Q: What does transition-state theory on r2SCAN+rVV10 give for the etch step (*O)3SiF + HF(g) + iPrOH(g) → (*O)2SiF2 + *OH + CH3(CH(CH3)(OH))(g) (HF breaking the Si-O back bond, with iPrOH as the proton's relay) on a-SiO2 surface with OH coverage of 4.1 nm⁻² (central Si with r(Si–F) = 1.58 Å and r(Si–O) = 1.60, 1.61, 1.63 Å before reaction, scissile bond 1.61 Å, A_cell = 1.45 nm²) (remark: this method missed its lab check on barriers; a higher saddle may lie on the way; one patch of a glass that a learned potential made; one site of one small amorphous model; the reference surface relaxed to a lower form; the surface is metastable, as it has a lower form)?
A: The log10 of the rate constant of crossing the barrier in s⁻¹ (from the adsorbed state, 25 °C) is -4.7, the log10 of the rate constant of crossing the barrier in s⁻¹ (from the adsorbed state, 250 °C) is 2.5 and the log10 of the rate constant of crossing the barrier in s⁻¹ (from the adsorbed state, 600 °C) is 6.3.

Task: estimate the transition-state theory on rev-vdW-DF2//r2SCAN+rVV10 result for the etch step (*N)2(*NH)SiF + HF(g) → (*N)2SiF2···*NH2 (HF adding across the Si-N back bond (to *NH), with a neighbouring group of the surface as the proton's relay) on β-Si3N4(0001) with 6.0 OH and 6.0 NH per nm² (1.50 nm² cell) (remark: r2SCAN+rVV10 missed its lab check on barriers; the surface is metastable, as it has a lower form).
Answer: log10 of the rate constant of crossing the barrier in s⁻¹ (from the adsorbed state, 25 °C) -8.5, log10 of the rate constant of crossing the barrier in s⁻¹ (from the adsorbed state, 250 °C) 0.2 and log10 of the rate constant of crossing the barrier in s⁻¹ (from the adsorbed state, 600 °C) 4.8